According to DD-PBE0 on HSE06 geometries, a monovacancy complexed with lithium at an interstitial site (V_Si–Li_i) in Si-I (charge +1, spin 1, about C3v symmetry, nucleus: Si with 4 Si at 2.36 Å, 5.82 Å from the atom with the most spin, mean of 3 alike) has a net spin on the atom (in its Voronoi cell) of 0.013 electrons.

At the DD-PBE0 on HSE06 geometries level, aluminum substituting for hafnium complexed with fluorine substituting for oxygen (AlHf–FO) in HfZrO4 (hafnium zirconium oxide) (space group Pc) (polar orthorhombic phase, Hf and Zr in alternate (001) planes, charge -1, spin 1/2, on the O site with 2 Hf and 1 Zr at a mean 2.11 Å, about C1 symmetry, nucleus: Hf with 7 O at 2.06 to 2.33 Å, 3.26 Å from the atom with the most spin) shows a net spin on the atom (in its Voronoi cell) of 0.078 electrons.

According to DD-PBE0 on HSE06 geometries, a silicon-on-carbon antisite defect complexed with vanadium substituting for silicon in 4H-CSi (4H polytype, charge 0, spin 1/2, on the quasi-cubic site of C and the quasi-cubic site of Si, about C1 symmetry, nucleus: Si with 4 C at 1.86 to 1.94 Å, 2.67 Å from the atom with the most spin) has a net spin on the atom (in its Voronoi cell) of 0.014 electrons.

According to DD-PBE0 on HSE06 geometries, interstitial oxygen complexed with interstitial oxygen (O_i–O_i) in ferroelectric orthorhombic HfO2 (charge +1, spin 1/2, about C1 symmetry, nucleus: Hf with 8 O at 1.99 to 2.28 Å, 2.97 Å from the atom with the most spin) (remark: this charge is never the stable one; the electron may be partly the host's own) has a net spin on the atom (in its Voronoi cell) of 0.001 electrons.

According to r2SCAN on HSE06 geometries, carbon substituting for oxygen complexed with calcium substituting for zirconium (CO–CaZr) in monoclinic O2Zr (space group P2_1/c) (charge -1, spin 1/2, on the O site with 3 Zr at a mean 2.09 Å, about C1 symmetry, nucleus: C with 1 O at 1.44 Å and 2 Zr at 2.15 to 2.25 Å, part of the defect and with the most spin) has a net spin on the atom (in its Voronoi cell) of 0.690 electrons.

According to PBEsol on HSE06 geometries, yttrium substituting for aluminum complexed with zinc substituting for aluminum (YAl–ZnAl) in sapphire (Al2O3) (charge +2, spin 3/2, about C1 symmetry, nucleus: Y with 8 O at 2.07 to 3.02 Å, part of the defect, 3.04 Å from the atom with the most spin) (remark: the ground state is unsure) has a net spin on the atom (in its Voronoi cell) of 0.017 electrons.

At the r2SCAN on HSE06 geometries level, a cobalt substitutional (CoC) in C (space group Fd-3m) (charge -2, spin 3/2, about Td symmetry, nucleus: C with 4 C at 1.54 to 1.56 Å, 2.95 Å from the atom with the most spin, mean of 12 alike) shows a net spin on the atom (in its Voronoi cell) of 0.011 electrons.

According to r2SCAN on HSE06 geometries, iron substituting for magnesium (FeMg) in MgO (magnesium oxide) (space group Fm-3m) (charge 0, spin 2, about C2h symmetry, nucleus: Fe with 6 O at 2.12 to 2.15 Å, part of the defect and with the most spin) has a net spin on the atom (in its Voronoi cell) of 3.622 electrons.

At the HSE06 level, Se on P's site next to a vacancy of In in zinc-blende InP (space group F-43m) (charge -1, spin 1/2, about Cs symmetry, nucleus: P with 3 In at 2.55 Å, with the most spin) shows a net spin on the atom (in its Voronoi cell) of 0.757 electrons, a net s spin on the atom (in its PAW sphere) of 0.021 electrons, a net p spin on the atom (in its PAW sphere) of 0.375 electrons and a net d spin on the atom (in its PAW sphere) of -0.001 electrons.

According to PBEsol on HSE06 geometries, zirconium substituting for aluminum (ZrAl) in 2H-AlN (charge 0, spin 1/2, about Cs symmetry, nucleus: Al with 4 N at 1.85 to 1.90 Å, 3.2 Å from the atom with the most spin, mean of 2 alike) has a net spin on the atom (in its Voronoi cell) of 0.008 electrons.

At the r2SCAN on HSE06 geometries level, fluorine substituting for oxygen complexed with strontium substituting for lanthanum (FO–SrLa) in A-type La2O3 (charge +1, spin 1/2, on the O site with 6 La at a mean 2.73 Å, about C1 symmetry, nucleus: La with 7 O at 2.31 to 2.83 Å, 2.83 Å from the atom with the most spin) (remark: a lower, rearranged state exists) shows a net spin on the atom (in its Voronoi cell) of -0.003 electrons.

According to r2SCAN on HSE06 geometries, chromium at an interstitial site (Cr_i) in diamond-cubic Ge (at the measured lattice, charge +1, spin 5/2, about Td symmetry, nucleus: Ge with 4 Ge at 2.45 to 2.51 Å and 1 Cr at 2.86 Å, 2.86 Å from the atom with the most spin, mean of 6 alike) has a net spin on the atom (in its Voronoi cell) of 0.046 electrons.

At the r2SCAN on HSE06 geometries level, boron substituting for silicon complexed with lithium at an interstitial site (B_Si–Li_i) in alpha-quartz O2Si (charge -1, spin 1/2, about C1 symmetry, nucleus: Si with 4 O at 1.66 to 1.75 Å and 1 Li at 2.60 Å, with the most spin) (remark: this charge is never the stable one) shows a net spin on the atom (in its Voronoi cell) of 0.400 electrons.

According to HSE06, fluorine substituting for oxygen complexed with zinc substituting for gallium (FO–ZnGa) in monoclinic Ga2O3 (charge +1, spin 1/2, on the Ga site with 4 O at a mean 1.84 Å and the O site with 3 Ga at a mean 1.91 Å, about C1 symmetry, nucleus: F with 1 Zn at 2.02 Å and 2 Ga at 2.07 to 2.10 Å, part of the defect, 3.1 Å from the atom with the most spin) has a net spin on the atom (in its Voronoi cell) of 0.000 electrons and a net p spin on the atom (in its PAW sphere) of 0.001 electrons.